Relaxed structures from a DFT study of Y at the Σ11 (332)[1-10] symmetric tilt grain boundary in bcc Mo

They can include metastable forms and reference structures, such as a clean host or a free molecule. Learned potentials proposed many of the starting structures, and made any amorphous part.

A periodic cell (Mo151Y), relaxed in r2SCAN with the first 24 atoms held:
152
Lattice="8.9117 5.225 0 -8.9117 5.225 0 0 0 25.9668" pbc="T T T"
Mo 0 1.098 0.653
Mo -4.456 6.323 0.653
Mo 0 6.323 0.653
Mo 4.456 6.323 0.653
Mo -6.684 4.911 0.96
Mo -2.228 4.911 0.96
Mo 2.228 4.911 0.96
Mo 6.684 4.911 0.96
Mo -4.456 3.46 1.868
Mo 0 3.46 1.868
Mo 4.456 3.46 1.868
Mo 0 8.685 1.868
Mo 0 0.848 24.099
Mo -4.456 6.073 24.099
Mo 0 6.073 24.099
Mo 4.456 6.073 24.099
Mo -2.228 2.299 25.007
Mo 2.228 2.299 25.007
Mo -2.228 7.524 25.007
Mo 2.228 7.524 25.007
Mo -4.456 3.711 25.314
Mo 0 3.711 25.314
Mo 4.456 3.711 25.314
Mo 0 8.936 25.314
Mo -2.229 2.025 2.446
Mo 2.228 2.025 2.448
Mo -2.229 7.248 2.447
Mo 2.227 7.25 2.449
Mo 0.001 0.581 3.143
Mo -4.455 5.805 3.144
Mo 0.001 5.805 3.144
Mo 4.456 5.806 3.143
Mo -6.683 4.394 3.774
Mo -2.227 4.393 3.777
Mo 2.228 4.394 3.775
Mo 6.685 4.394 3.776
Mo -4.454 2.96 4.484
Mo -0.002 2.96 4.484
Mo 4.458 2.962 4.487
Mo -0.003 8.187 4.487
Mo -2.226 1.532 5.129
Mo 2.231 1.536 5.129
Mo -2.225 6.762 5.134
Mo 2.231 6.762 5.129
Mo 0.004 0.102 5.805
Mo -4.457 5.331 5.806
Mo 0.004 5.331 5.807
Mo 4.457 5.327 5.805
Mo -2.224 3.908 6.48
Mo 2.23 3.899 6.473
Mo -2.225 9.125 6.489
Mo 2.23 9.122 6.473
Mo -0.003 2.476 7.145
Mo 4.467 7.7 7.146
Mo -4.455 7.696 7.151
Mo 0.008 7.696 7.151
Mo -6.684 6.263 7.824
Mo -2.225 6.265 7.826
Mo 2.236 6.262 7.825
Mo 6.687 6.27 7.821
Mo -4.462 4.844 8.47
Mo 0.016 4.845 8.473
Mo 4.459 4.842 8.463
Mo 0.007 10.067 8.464
Mo -2.222 3.424 9.178
Mo 2.22 3.391 9.166
Mo -2.223 8.642 9.164
Mo 2.247 8.616 9.165
Mo -0.007 2.005 9.816
Mo -4.439 7.221 9.821
Mo -0.006 7.221 9.82
Mo 4.474 7.228 9.816
Mo -2.223 5.715 10.514
Mo -6.713 5.764 10.5
Mo 2.269 5.765 10.502
Mo 6.69 5.779 10.501
Mo -4.448 4.327 11.076
Mo 0.004 4.329 11.077
Mo 4.392 4.36 11.065
Mo 0.075 9.585 11.065
Mo 2.178 2.912 12.012
Mo 2.288 8.135 12.004
Mo -2.222 2.909 12.05
Mo -0.035 1.496 12.333
Mo -4.656 6.649 12.332
Mo 0.202 6.654 12.334
Mo 4.5 6.722 12.332
Y -2.226 8.15 12.328
Mo -4.452 4.159 13.633
Mo -0.002 4.161 13.632
Mo 4.39 4.207 13.635
Mo 0.069 9.432 13.635
Mo -2.227 5.523 14.026
Mo -6.707 5.58 14.027
Mo 2.254 5.58 14.024
Mo 6.686 5.657 14.071
Mo 0.008 1.83 14.86
Mo -4.435 7.042 14.852
Mo -0.021 7.042 14.853
Mo 4.447 7.053 14.859
Mo -2.228 3.243 15.461
Mo 2.228 3.214 15.464
Mo 2.23 8.438 15.465
Mo -2.227 8.465 15.501
Mo -4.462 4.67 16.152
Mo 0.009 4.671 16.15
Mo 4.453 4.673 16.158
Mo 0.005 9.897 16.158
Mo -6.683 6.076 16.794
Mo -2.229 6.075 16.798
Mo 2.226 6.076 16.794
Mo 6.683 6.087 16.797
Mo 0.001 2.284 17.494
Mo -4.459 7.504 17.492
Mo 0.005 7.504 17.494
Mo 4.457 7.509 17.494
Mo -2.228 3.707 18.145
Mo 2.228 3.703 18.146
Mo -2.229 8.928 18.136
Mo 2.227 8.927 18.146
Mo -4.456 5.128 18.821
Mo 0 5.127 18.82
Mo 4.456 5.128 18.82
Mo 0.001 10.353 18.82
Mo -2.228 1.326 19.489
Mo 2.228 1.327 19.491
Mo -2.228 6.551 19.491
Mo 2.227 6.551 19.492
Mo -4.456 2.75 20.161
Mo -0.001 2.75 20.161
Mo 4.455 2.749 20.158
Mo -0.002 7.975 20.158
Mo -6.684 4.175 20.838
Mo -2.228 4.175 20.839
Mo 2.228 4.175 20.838
Mo 6.684 4.176 20.839
Mo -0.002 0.37 21.483
Mo -4.458 5.595 21.483
Mo -0.001 5.595 21.483
Mo 4.454 5.595 21.484
Mo -2.228 1.801 22.191
Mo 2.229 1.799 22.19
Mo -2.228 7.024 22.191
Mo 2.228 7.025 22.19
Mo -4.457 3.206 22.825
Mo -0.001 3.205 22.824
Mo 4.455 3.205 22.825
Mo -0.001 8.429 22.825
Mo -6.685 4.649 23.519
Mo 2.227 4.649 23.519
Mo 6.683 4.65 23.519
Mo -2.229 4.651 23.519

A periodic cell (Mo151Y), relaxed in r2SCAN with the first 24 atoms held:
152
Lattice="8.9117 5.225 0 -8.9117 5.225 0 0 0 25.9668" pbc="T T T"
Mo 0 1.098 0.653
Mo -4.456 6.323 0.653
Mo 0 6.323 0.653
Mo 4.456 6.323 0.653
Mo -6.684 4.911 0.96
Mo -2.228 4.911 0.96
Mo 2.228 4.911 0.96
Mo 6.684 4.911 0.96
Mo -4.456 3.46 1.868
Mo 0 3.46 1.868
Mo 4.456 3.46 1.868
Mo 0 8.685 1.868
Mo 0 0.848 24.099
Mo -4.456 6.073 24.099
Mo 0 6.073 24.099
Mo 4.456 6.073 24.099
Mo -2.228 2.299 25.007
Mo 2.228 2.299 25.007
Mo -2.228 7.524 25.007
Mo 2.228 7.524 25.007
Mo -4.456 3.711 25.314
Mo 0 3.711 25.314
Mo 4.456 3.711 25.314
Mo 0 8.936 25.314
Mo -2.229 2.011 2.445
Mo 2.227 2.009 2.444
Mo -2.228 7.234 2.441
Mo 2.226 7.235 2.444
Mo -0.002 0.567 3.147
Mo 4.456 5.791 3.146
Mo -4.453 5.792 3.15
Mo -0.005 5.793 3.151
Mo -6.684 4.372 3.776
Mo -2.228 4.372 3.784
Mo 2.229 4.372 3.776
Mo 6.683 4.369 3.777
Mo -4.458 2.938 4.484
Mo -0.001 2.937 4.485
Mo 4.456 2.932 4.483
Mo -0.003 8.158 4.484
Mo -2.227 1.508 5.137
Mo 2.229 1.503 5.13
Mo -2.227 6.729 5.148
Mo 2.229 6.727 5.13
Mo -0.005 0.072 5.805
Mo -4.459 5.291 5.813
Mo 0.005 5.292 5.812
Mo 4.462 5.296 5.806
Mo -2.228 3.864 6.479
Mo 2.233 3.857 6.48
Mo -2.227 9.085 6.478
Mo 2.223 9.082 6.48
Mo 0.012 2.431 7.143
Mo -4.449 7.652 7.141
Mo -0.003 7.653 7.14
Mo 4.447 7.654 7.141
Mo -6.692 6.206 7.821
Mo -2.227 6.219 7.833
Mo 2.239 6.206 7.821
Mo 6.685 6.234 7.835
Mo -4.441 4.794 8.486
Mo -0.011 4.795 8.484
Mo 4.475 4.801 8.474
Mo -0.014 10.028 8.475
Mo 2.27 3.333 9.143
Mo 2.193 8.558 9.141
Mo -2.227 3.27 9.17
Mo -2.225 8.581 9.183
Mo -0.005 1.924 9.804
Mo 4.464 7.146 9.803
Mo -4.504 7.174 9.798
Mo 0.053 7.175 9.799
Mo -6.723 5.731 10.52
Mo 2.27 5.731 10.516
Mo 6.686 5.684 10.614
Y -2.226 5.604 10.929
Mo 4.472 4.259 11.041
Mo -0.009 9.484 11.039
Mo -4.646 4.206 11.059
Mo 0.194 4.207 11.058
Mo 2.224 2.907 12.082
Mo 2.242 8.129 12.091
Mo 0.013 1.455 12.322
Mo -4.542 6.745 12.348
Mo 0.088 6.746 12.345
Mo 4.447 6.679 12.321
Mo -2.221 2.82 12.614
Mo -2.22 8.168 12.724
Mo -4.381 4.258 13.591
Mo -0.062 4.259 13.592
Mo 4.469 4.254 13.602
Mo 0.001 9.481 13.6
Mo -6.672 5.633 14.045
Mo 2.228 5.63 14.044
Mo 6.689 5.716 14.085
Mo -2.222 5.718 14.158
Mo 0.02 1.893 14.823
Mo -4.47 7.119 14.848
Mo 0.025 7.119 14.845
Mo 4.447 7.119 14.824
Mo 2.225 3.29 15.434
Mo 2.242 8.514 15.433
Mo -2.223 3.283 15.485
Mo -2.222 8.531 15.48
Mo -4.456 4.721 16.158
Mo 0.011 4.719 16.157
Mo 4.458 4.729 16.156
Mo 0.009 9.953 16.156
Mo -6.682 6.129 16.797
Mo -2.223 6.133 16.795
Mo 2.233 6.129 16.796
Mo 6.689 6.138 16.796
Mo 0.009 2.333 17.485
Mo -4.456 7.56 17.49
Mo 0.011 7.56 17.488
Mo 4.456 7.558 17.486
Mo 2.232 3.751 18.142
Mo 2.233 8.976 18.141
Mo -2.225 3.745 18.154
Mo -2.225 8.971 18.151
Mo -4.45 5.169 18.82
Mo 0.001 5.17 18.82
Mo 4.462 5.17 18.822
Mo 0.002 10.395 18.823
Mo -2.225 1.368 19.493
Mo 2.229 1.364 19.49
Mo -2.225 6.595 19.497
Mo 2.229 6.588 19.49
Mo -4.459 2.781 20.159
Mo 0.006 2.782 20.158
Mo 4.452 2.781 20.16
Mo 0.007 8.007 20.159
Mo -6.681 4.203 20.835
Mo -2.227 4.205 20.841
Mo 2.23 4.204 20.835
Mo 6.685 4.206 20.841
Mo 0 0.393 21.483
Mo -4.457 5.618 21.485
Mo 0 5.617 21.486
Mo 4.456 5.619 21.483
Mo -2.227 1.821 22.189
Mo 2.229 1.818 22.19
Mo -2.226 7.046 22.188
Mo 2.228 7.043 22.19
Mo -4.458 3.219 22.825
Mo 0.002 3.219 22.824
Mo 4.455 3.219 22.824
Mo 0.001 8.443 22.824
Mo -6.685 4.66 23.519
Mo -2.229 4.66 23.519
Mo 2.228 4.66 23.519
Mo 6.683 4.66 23.518

A periodic cell (Mo151Y), relaxed in r2SCAN with the first 24 atoms held:
152
Lattice="8.9117 5.225 0 -8.9117 5.225 0 0 0 25.9668" pbc="T T T"
Mo 0 1.098 0.653
Mo -4.456 6.323 0.653
Mo 0 6.323 0.653
Mo 4.456 6.323 0.653
Mo -6.684 4.911 0.96
Mo -2.228 4.911 0.96
Mo 2.228 4.911 0.96
Mo 6.684 4.911 0.96
Mo -4.456 3.46 1.868
Mo 0 3.46 1.868
Mo 4.456 3.46 1.868
Mo 0 8.685 1.868
Mo 0 0.848 24.099
Mo -4.456 6.073 24.099
Mo 0 6.073 24.099
Mo 4.456 6.073 24.099
Mo -2.228 2.299 25.007
Mo 2.228 2.299 25.007
Mo -2.228 7.524 25.007
Mo 2.228 7.524 25.007
Mo -4.456 3.711 25.314
Mo 0 3.711 25.314
Mo 4.456 3.711 25.314
Mo 0 8.936 25.314
Mo -2.229 2.017 2.45
Mo 2.227 2.02 2.445
Mo -2.229 7.247 2.448
Mo 2.229 7.245 2.446
Mo 0.001 0.576 3.148
Mo -4.459 5.803 3.144
Mo 0.002 5.803 3.146
Mo 4.456 5.8 3.147
Mo -6.683 4.386 3.775
Mo -2.226 4.391 3.78
Mo 2.229 4.386 3.775
Mo 6.685 4.387 3.794
Mo -4.45 2.957 4.487
Mo -0.006 2.957 4.486
Mo 4.452 2.951 4.48
Mo 0.004 8.175 4.481
Mo -2.227 1.529 5.131
Mo 2.228 1.524 5.135
Mo 2.235 6.748 5.135
Mo -2.227 6.753 5.13
Mo 0.002 0.097 5.806
Mo -4.466 5.321 5.805
Mo 0.015 5.321 5.807
Mo 4.459 5.32 5.805
Mo -2.225 3.907 6.489
Mo 2.223 3.881 6.471
Mo -2.225 9.123 6.459
Mo 2.237 9.105 6.472
Mo -0.007 2.469 7.148
Mo 4.471 7.694 7.149
Mo -4.447 7.691 7.155
Mo -0.001 7.693 7.152
Mo -6.706 6.241 7.813
Mo -2.226 6.192 7.818
Mo 2.259 6.24 7.813
Mo 6.688 6.259 7.838
Mo -4.457 4.818 8.477
Mo 0.009 4.82 8.478
Mo 4.408 4.86 8.489
Mo 0.058 10.086 8.49
Mo -2.222 3.377 9.195
Mo 2.201 3.39 9.17
Mo 2.265 8.614 9.171
Y -2.222 8.584 9.433
Mo 0.005 1.991 9.832
Mo -4.582 7.156 9.811
Mo 0.136 7.154 9.807
Mo 4.462 7.215 9.833
Mo -6.645 5.784 10.548
Mo 2.198 5.783 10.549
Mo -2.225 5.661 10.586
Mo 6.689 5.87 10.696
Mo -4.462 4.295 11.099
Mo 0.017 4.295 11.097
Mo 4.365 4.358 11.106
Mo 0.101 9.583 11.106
Mo -2.221 2.876 12.058
Mo 2.24 2.901 12.084
Mo 2.224 8.125 12.08
Mo -4.398 6.722 12.294
Mo -0.059 6.723 12.293
Mo 0.05 1.497 12.365
Mo 4.413 6.722 12.366
Mo -2.228 8.131 12.71
Mo -4.451 4.181 13.633
Mo -0.002 4.184 13.632
Mo 4.492 4.192 13.637
Mo -0.038 9.417 13.635
Mo -6.678 5.589 13.998
Mo 2.223 5.59 13.995
Mo -2.227 5.593 14.059
Mo 6.685 5.691 14.071
Mo -4.47 7.048 14.822
Mo 0.014 7.047 14.821
Mo 0.008 1.834 14.865
Mo 4.446 7.059 14.866
Mo 2.237 3.242 15.443
Mo 2.218 8.469 15.443
Mo -2.228 3.253 15.461
Mo -2.227 8.46 15.485
Mo -4.459 4.683 16.148
Mo 0.006 4.683 16.148
Mo 4.452 4.68 16.156
Mo 0.006 9.903 16.155
Mo -6.681 6.09 16.786
Mo -2.228 6.09 16.786
Mo 2.223 6.09 16.787
Mo 6.683 6.092 16.801
Mo 0.004 2.293 17.488
Mo -4.456 7.517 17.489
Mo 0.001 7.517 17.488
Mo 4.454 7.519 17.489
Mo -2.228 3.714 18.145
Mo 2.229 3.714 18.14
Mo -2.228 8.938 18.147
Mo 2.227 8.938 18.141
Mo -4.454 5.137 18.814
Mo -0.002 5.137 18.815
Mo 4.454 5.137 18.821
Mo 0.002 10.362 18.821
Mo -2.228 1.34 19.489
Mo 2.226 1.335 19.487
Mo -2.228 6.56 19.491
Mo 2.228 6.56 19.487
Mo -4.458 2.758 20.158
Mo 0 2.758 20.157
Mo 4.452 2.755 20.155
Mo 0.002 7.981 20.156
Mo -6.683 4.182 20.834
Mo -2.229 4.184 20.838
Mo 2.228 4.182 20.834
Mo 6.684 4.182 20.836
Mo -0.002 0.375 21.481
Mo -4.458 5.601 21.481
Mo -0.001 5.601 21.481
Mo 4.454 5.6 21.481
Mo -2.227 1.805 22.189
Mo 2.228 1.804 22.188
Mo -2.228 7.031 22.188
Mo 2.228 7.029 22.189
Mo -4.458 3.209 22.823
Mo 0 3.208 22.823
Mo 4.455 3.209 22.824
Mo -0.001 8.433 22.824
Mo -6.685 4.653 23.518
Mo -2.229 4.653 23.518
Mo 2.227 4.652 23.518
Mo 6.682 4.653 23.519

A periodic cell (Mo151Y), relaxed in r2SCAN with the first 24 atoms held:
152
Lattice="8.9117 5.225 0 -8.9117 5.225 0 0 0 25.9668" pbc="T T T"
Mo 0 1.098 0.653
Mo -4.456 6.323 0.653
Mo 0 6.323 0.653
Mo 4.456 6.323 0.653
Mo -6.684 4.911 0.96
Mo -2.228 4.911 0.96
Mo 2.228 4.911 0.96
Mo 6.684 4.911 0.96
Mo -4.456 3.46 1.868
Mo 0 3.46 1.868
Mo 4.456 3.46 1.868
Mo 0 8.685 1.868
Mo 0 0.848 24.099
Mo -4.456 6.073 24.099
Mo 0 6.073 24.099
Mo 4.456 6.073 24.099
Mo -2.228 2.299 25.007
Mo 2.228 2.299 25.007
Mo -2.228 7.524 25.007
Mo 2.228 7.524 25.007
Mo -4.456 3.711 25.314
Mo 0 3.711 25.314
Mo 4.456 3.711 25.314
Mo 0 8.936 25.314
Mo -2.229 2.032 2.449
Mo 2.231 2.034 2.454
Mo -2.231 7.259 2.453
Mo 2.229 7.257 2.45
Mo -0.002 0.59 3.144
Mo -4.456 5.814 3.146
Mo 0.002 5.815 3.144
Mo 4.456 5.814 3.146
Mo -6.686 4.408 3.775
Mo -2.225 4.408 3.776
Mo 2.228 4.407 3.779
Mo 6.685 4.407 3.779
Mo -4.455 2.979 4.489
Mo -0.001 2.974 4.486
Mo 4.457 2.978 4.495
Mo 0.001 8.199 4.486
Mo -2.23 1.56 5.134
Mo 2.222 1.554 5.126
Mo -2.217 6.778 5.126
Mo 2.235 6.785 5.134
Mo -0.005 0.122 5.812
Mo -4.454 5.348 5.803
Mo 0.01 5.348 5.811
Mo 4.458 5.358 5.807
Mo -6.694 3.929 6.475
Mo -2.211 3.929 6.477
Mo 2.23 3.935 6.476
Mo 6.69 3.935 6.476
Mo -4.451 7.736 7.09
Mo -0.004 2.493 7.152
Mo 0.014 7.718 7.152
Mo 4.46 7.74 7.163
Mo -6.696 6.294 7.817
Mo -2.206 6.292 7.817
Mo 2.233 6.317 7.829
Mo 6.688 6.318 7.829
Mo -4.45 4.817 8.45
Mo 0.024 4.867 8.486
Mo 4.463 4.902 8.489
Mo -0.009 10.091 8.484
Mo -2.216 3.442 9.194
Mo 2.165 3.498 9.177
Mo -2.152 8.723 9.176
Mo 2.23 8.666 9.194
Mo -0.001 2.036 9.841
Mo 0.014 7.259 9.841
Mo 4.463 7.27 9.835
Y -4.45 7.263 9.857
Mo 2.231 5.832 10.537
Mo 6.699 5.831 10.535
Mo -6.739 5.764 10.559
Mo -2.157 5.767 10.557
Mo -4.447 4.373 11.144
Mo -0.006 4.396 11.129
Mo 0.022 9.621 11.128
Mo 4.464 4.476 11.162
Mo -2.221 2.938 12.023
Mo 2.233 8.159 12.022
Mo 2.208 2.955 12.065
Mo -2.199 8.183 12.06
Mo 4.464 6.752 12.348
Mo -0.011 1.533 12.354
Mo 0.022 6.76 12.356
Mo -4.448 6.749 12.455
Mo -0.005 4.128 13.649
Mo -0.002 9.352 13.648
Mo -4.461 4.107 13.671
Mo 4.451 4.109 13.661
Mo -6.687 5.531 13.965
Mo -2.229 5.53 13.965
Mo 2.234 5.53 13.953
Mo 6.674 5.53 13.954
Mo -0.001 1.756 14.874
Mo -4.461 6.957 14.916
Mo -0.009 6.98 14.876
Mo 4.451 6.974 14.881
Mo -2.228 3.179 15.452
Mo 2.225 3.182 15.458
Mo -2.233 8.406 15.458
Mo 2.22 8.404 15.453
Mo 0 4.63 16.146
Mo -0.005 9.855 16.146
Mo -4.459 4.62 16.16
Mo 4.454 4.627 16.153
Mo -6.692 6.037 16.79
Mo -2.23 6.037 16.79
Mo 2.221 6.038 16.784
Mo 6.681 6.038 16.784
Mo -0.003 2.246 17.492
Mo -4.458 7.473 17.514
Mo -0.002 7.471 17.492
Mo 4.454 7.468 17.493
Mo -2.229 3.668 18.14
Mo 2.223 3.669 18.14
Mo -2.23 8.894 18.14
Mo 2.222 8.893 18.141
Mo -4.458 5.095 18.82
Mo -0.002 5.098 18.815
Mo 4.454 5.101 18.817
Mo -0.003 10.323 18.815
Mo -6.689 6.524 19.491
Mo -2.227 6.524 19.491
Mo 2.225 6.525 19.487
Mo 6.682 6.525 19.486
Mo -4.458 2.727 20.159
Mo -0.002 2.727 20.159
Mo 4.453 2.726 20.158
Mo -0.002 7.951 20.159
Mo -6.686 4.155 20.835
Mo -2.229 4.156 20.836
Mo 2.227 4.156 20.835
Mo 6.683 4.156 20.835
Mo -0.004 0.355 21.483
Mo -4.458 5.579 21.483
Mo -0.002 5.58 21.483
Mo 4.453 5.579 21.481
Mo -2.229 1.787 22.189
Mo 2.228 1.787 22.189
Mo -2.228 7.012 22.189
Mo 2.227 7.012 22.19
Mo -4.458 3.196 22.823
Mo -0.002 3.196 22.823
Mo 4.454 3.196 22.823
Mo -0.002 8.422 22.823
Mo -6.685 4.642 23.519
Mo -2.229 4.642 23.519
Mo 2.227 4.642 23.519
Mo 6.682 4.642 23.519

A slab (Mo151Y), relaxed in r2SCAN with the first 24 atoms held:
152
Lattice="8.9117 5.225 0 -8.9117 5.225 0 0 0 37.54" pbc="T T F"
Mo -0.002 0.821 16.909
Mo -4.458 6.046 16.909
Mo -0.002 6.046 16.909
Mo 4.454 6.046 16.909
Mo -2.23 2.281 17.808
Mo 2.226 2.281 17.808
Mo -2.23 7.506 17.808
Mo 2.226 7.506 17.808
Mo -4.458 3.699 18.123
Mo -0.002 3.699 18.123
Mo 4.454 3.699 18.123
Mo -0.002 8.924 18.123
Mo -0.002 1.111 19.419
Mo -4.458 6.336 19.419
Mo -0.002 6.336 19.419
Mo 4.454 6.336 19.419
Mo -6.686 4.928 19.713
Mo -2.23 4.928 19.713
Mo 2.226 4.928 19.713
Mo 6.682 4.928 19.713
Mo -4.458 3.476 20.641
Mo -0.002 3.476 20.641
Mo 4.454 3.476 20.641
Mo -0.002 8.701 20.641
Mo -4.458 4.198 6.487
Mo -0.002 4.198 6.487
Mo 4.453 4.198 6.487
Mo -0.002 9.423 6.487
Mo -6.687 5.54 7.046
Mo -2.231 5.54 7.046
Mo 2.225 5.54 7.046
Mo 6.681 5.54 7.046
Mo -0.002 1.806 7.62
Mo -4.458 7.031 7.62
Mo -0.002 7.031 7.62
Mo 4.454 7.031 7.62
Mo -2.228 3.154 8.18
Mo 2.228 3.154 8.18
Mo -2.228 8.379 8.18
Mo 2.228 8.379 8.18
Mo -4.457 4.621 8.91
Mo -0.001 4.621 8.91
Mo 4.455 4.621 8.91
Mo -0.001 9.846 8.91
Mo -6.685 6.009 9.569
Mo -2.229 6.01 9.569
Mo 2.226 6.01 9.569
Mo 6.682 6.009 9.569
Mo 0 2.243 10.252
Mo -4.456 7.468 10.252
Mo 0 7.468 10.252
Mo 4.455 7.468 10.252
Mo -2.231 3.653 10.927
Mo 2.225 3.654 10.927
Mo -2.231 8.879 10.927
Mo 2.225 8.878 10.927
Mo -4.457 5.083 11.63
Mo -0.001 5.083 11.63
Mo 4.455 5.083 11.63
Mo -0.001 10.308 11.63
Mo -6.686 6.515 12.287
Mo -2.231 6.515 12.287
Mo 2.226 6.515 12.287
Mo 6.681 6.515 12.287
Mo -4.459 2.719 12.956
Mo -0.003 2.719 12.956
Mo 4.453 2.719 12.956
Mo -0.003 7.944 12.956
Mo -6.686 4.138 13.64
Mo -2.23 4.138 13.64
Mo 2.226 4.138 13.64
Mo 6.682 4.138 13.64
Mo -0.003 0.335 14.276
Mo -4.459 5.56 14.276
Mo -0.003 5.56 14.276
Mo 4.453 5.56 14.276
Mo -2.23 1.765 14.979
Mo 2.225 1.766 14.979
Mo -2.23 6.99 14.979
Mo 2.225 6.99 14.979
Mo -4.459 3.173 15.619
Mo -0.003 3.173 15.62
Mo 4.453 3.173 15.62
Mo -0.003 8.398 15.62
Mo -6.687 4.621 16.31
Mo -2.231 4.621 16.31
Mo 2.225 4.621 16.31
Mo 6.681 4.621 16.31
Mo -2.231 2.046 21.227
Mo 2.224 2.045 21.222
Mo -2.23 7.27 21.22
Mo 2.224 7.271 21.227
Mo 0 0.601 21.923
Mo -4.46 5.822 21.92
Mo -0.007 5.826 21.923
Mo 4.452 5.825 21.916
Mo -6.687 4.417 22.56
Mo -2.231 4.418 22.56
Mo 2.226 4.416 22.56
Mo 6.681 4.416 22.561
Mo -4.459 2.984 23.266
Mo -0.002 2.985 23.261
Mo 4.453 2.988 23.255
Mo -0.006 8.211 23.261
Mo -2.233 1.563 23.896
Mo 2.236 1.57 23.909
Mo -2.24 6.793 23.908
Mo 2.227 6.788 23.897
Mo -0.002 0.147 24.582
Mo -4.46 5.373 24.59
Mo -0.003 5.371 24.583
Mo 4.452 5.359 24.59
Mo -6.692 3.942 25.246
Mo -2.225 3.943 25.247
Mo 2.226 3.938 25.253
Mo 6.679 3.938 25.256
Mo -0.003 2.508 25.903
Mo -0.003 7.734 25.902
Mo 4.455 7.742 25.912
Mo -4.457 7.736 25.951
Mo -6.687 6.304 26.616
Mo -2.229 6.304 26.615
Mo 2.23 6.312 26.608
Mo 6.678 6.312 26.605
Mo -4.458 4.899 27.26
Mo 0.004 4.894 27.284
Mo 4.454 4.886 27.284
Mo -0.004 10.119 27.284
Mo -2.213 3.439 27.961
Mo 2.223 3.445 27.966
Mo -2.224 8.671 27.966
Mo 2.211 8.663 27.96
Mo -0.006 2.037 28.616
Mo 0.002 7.262 28.616
Mo 4.456 7.266 28.623
Mo -4.456 7.264 28.654
Mo -6.627 5.847 29.368
Mo -2.287 5.846 29.365
Mo 2.243 5.841 29.355
Mo 6.667 5.84 29.351
Mo -4.46 4.377 29.859
Mo 4.454 4.393 29.938
Mo 0.01 4.465 29.903
Mo -0.014 9.689 29.903
Mo -2.206 2.991 30.501
Mo 2.147 3.032 30.485
Mo 2.201 8.216 30.499
Mo -2.154 8.261 30.484
Mo 0 1.617 31.038
Mo -0.012 6.845 31.038
Mo 4.456 6.859 31.038
Y -4.458 6.671 31.671
